First-principles data

gaseous W(PF3)4⁻, doublet, anion of: tetrakis(trifluorophosphine)tungsten by ωB97X-D3(BJ) -> charge on the W atom from Hirshfeld population analysis (HPA) -0.24 e, least positive Hirshfeld charge on one trifluorophosphine ligand -0.21 e, most positive Hirshfeld charge on one trifluorophosphine ligand -0.17 e, Hirshfeld spin density on W 0.59, lowest Hirshfeld spin population on one trifluorophosphine ligand 0.01, highest Hirshfeld spin population on one trifluorophosphine ligand 0.20